Computed values

[DFT-r2SCAN] Fr2CuF8 (I4/mmm, No. 139): electron density-of-states effective mass = 20 m₀, electron effective density of states (Nc) at 300 K = 2.3e+21 per cm³, energy separation to the next conduction band of the same spin = 0.53 eV, valence-band hole effective mass = 22 m₀, valence-band density-of-states effective mass = 22 m₀, effective density of states for holes at T = 300 K = 2.6e+21 per cm³